Computed values

Calculations on an O atom (bonded to 2 In and 1 Ga; 3.48 Å from the defect) at interstitial H (charge -1; as a hydroxyl; nearest metals Zn at 2.3 Å, Zn at 2.4 Å, In at 2.4 Å, Zn at 2.5 Å and Ga at 3.3 Å) in amorphous In-Ga-Zn oxide (In:Ga:Zn = 2:1:2) with r2SCAN meta-GGA (remark: such values missed their lab check; a learned potential made the glass; it may ionize in a larger cell; metals trap two of the electrons, and in HSE06 such forms are almost never as stable as charge +1) yield an electric quadrupole coupling constant C_Q of the O-17 nucleus of 5.26 MHz and an electric-field-gradient (EFG) asymmetry η of 0.43.
With r2SCAN meta-GGA, we obtain for an O atom (bonded to 4 In at 2.08 to 2.28 Å) in amorphous In-Zn oxide (In:Zn = 2:1) (defect-free, quenched sample 3) (remark: such values missed their lab check; a learned potential made the glass) an electric quadrupole coupling constant C_Q of the O-17 nucleus of -1.60 MHz and an electric-field-gradient (EFG) asymmetry η of 0.43.
With LAK on r²SCAN geometries, we obtain for an O atom (bonded to 1 In, 2 Ga and 1 Zn; 2.52 Å from the defect) at interstitial H (charge -1; as H on metal; nearest metals Zn at 1.8 Å, In at 1.9 Å, Ga at 2.9 Å, Zn at 2.9 Å and In at 3.1 Å) in amorphous InGaZnO_x (In/Ga/Zn molar ratio 1/4/1) (remark: such values missed their lab check; a learned potential made the glass; usually not the lowest form at this charge) an electric quadrupole coupling constant C_Q of the O-17 nucleus of 2.17 MHz.
With r2SCAN meta-GGA, we obtain for an O atom (bonded to 3 Ga at 1.83 to 1.92 Å) (the highest in coupling of 3 such) in non-crystalline Ga-Zn oxide of metal composition Ga:Zn = 5:1 (quenched sample no. 6, free of defects) (remark: such values missed their lab check; a learned potential made the glass) an electric quadrupole coupling constant C_Q of the O-17 nucleus of 6.09 MHz and an electric-field-gradient (EFG) asymmetry η of 0.40.
With LAK on r²SCAN geometries, we obtain for an O atom (bonded to 1 In and 2 Zn; 2.94 Å from the defect) at an O vacancy with one H 3.9 Å away (charge -1; as H on metal; the missing O was bonded to 1 In and 3 Zn; the metals nearest to the vacant site are Zn at 1.5 Å, Zn at 1.7 Å, Zn at 1.8 Å, Zn at 2.6 Å and Zn at 2.9 Å) in non-crystalline In-Zn oxide of metal composition In:Zn = 1:3 (remark: such values missed their lab check; a learned potential made the glass; metals trap two of the electrons, and in HSE06 such forms are almost never as stable as charge +1) an electric quadrupole coupling constant C_Q of the O-17 nucleus of 4.90 MHz.
Calculations on an O atom (bonded to 3 In and 1 Ga at 1.94 to 2.31 Å) in non-crystalline In-Ga oxide of metal composition In:Ga = 2:1 (quenched sample no. 8, free of defects) with r2SCAN meta-GGA (remark: such values missed their lab check; a learned potential made the glass) yield an electric quadrupole coupling constant C_Q of the O-17 nucleus of 2.76 MHz and an electric-field-gradient (EFG) asymmetry η of 0.41.
Calculations on an O atom (bonded to 4 In; 2.55 Å from the defect) at interstitial H (charge -1; as H on metal; nearest metals In at 1.8 Å, In at 2.1 Å, In at 2.8 Å, In at 3.1 Å and In at 3.2 Å) in amorphous In-Zn oxide (In:Zn = 5:1) with HSE06 on r²SCAN geometries (remark: such values missed their lab check; a learned potential made the glass; usually not the lowest form at this charge) yield an electric quadrupole coupling constant C_Q of the O-17 nucleus of -2.32 MHz.
Calculations on an O atom (bonded to 4 In; 3.81 Å from the defect) (the higher in coupling of 2 such) at an O vacancy holding one H (charge -1; as H on metal; the missing O was bonded to 1 In and 2 Ga; nearest metals Ga at 1.6 Å, In at 1.7 Å, Ga at 2.1 Å, In at 3.5 Å and In at 3.6 Å) in amorphous In-Ga-Zn oxide (In:Ga:Zn = 4:1:1) with r2SCAN meta-GGA (remark: such values missed their lab check; a learned potential made the glass; it may ionize in a larger cell; metals trap two of the electrons, and in HSE06 such forms are almost never as stable as charge +1) yield an electric quadrupole coupling constant C_Q of the O-17 nucleus of 2.23 MHz and an electric-field-gradient (EFG) asymmetry η of 0.39.
With LAK on r²SCAN geometries, we obtain for an O atom (neighbours Ga at 1.79 Å (which has 3 O), Ga at 1.87 Å (4 O), Zn at 2.01 Å (4 O); 3.62 Å from the defect) at an O vacancy (charge +2; the missing O was bonded to 1 In, 1 Ga and 1 Zn; nearest metals In at 2.1 Å, Zn at 2.3 Å, Ga at 2.6 Å, Ga at 3.7 Å and Ga at 3.9 Å) in amorphous InGaZnO_x (In/Ga/Zn molar ratio 1/2/1) (remark: such values missed their lab check; a learned potential made the glass) an electric quadrupole coupling constant C_Q of the O-17 nucleus of 5.13 MHz and an electric-field-gradient (EFG) asymmetry η of 0.83.
With HSE06 on r²SCAN geometries, we obtain for an O atom (bonded to 1 In, 1 Ga and 1 Zn; 3.72 Å from the defect) at interstitial H (charge -1; as H on metal; nearest metals Ga at 1.8 Å, In at 2.1 Å, Ga at 2.5 Å, Zn at 2.6 Å and Ga at 2.6 Å) in amorphous InGaZnO_x (In/Ga/Zn molar ratio 1/3/2) (remark: such values missed their lab check; a learned potential made the glass; usually not the lowest form at this charge) an electric quadrupole coupling constant C_Q of the O-17 nucleus of 4.17 MHz.
With HSE06 on r²SCAN geometries, we obtain for an O atom (bonded to 3 Ga; 2.86 Å from the defect) at interstitial H (charge -1; as H on metal; nearest metals Ga at 1.6 Å, Ga at 2.0 Å, Ga at 3.1 Å, Ga at 3.6 Å and Ga at 3.6 Å) in amorphous Ga$_{2}$O$_{3}$ (a-Ga$_{2}$O$_{3}$) (remark: such values missed their lab check; a learned potential made the glass; usually not the lowest form at this charge) an electric quadrupole coupling constant C_Q of the O-17 nucleus of 5.73 MHz.
Calculations on an O atom (bonded to 1 Ga and 2 Zn; 1.60 Å from the defect) at interstitial H (charge +1; as a hydroxyl; nearest metals Ga at 2.5 Å, In at 2.7 Å, Zn at 2.7 Å, Zn at 2.7 Å and Zn at 2.9 Å) in amorphous InGaZnO_x (In/Ga/Zn molar ratio 1/1/2) with HSE06 on r²SCAN geometries (remark: such values missed their lab check; a learned potential made the glass) yield an electric quadrupole coupling constant C_Q of the O-17 nucleus of -2.70 MHz.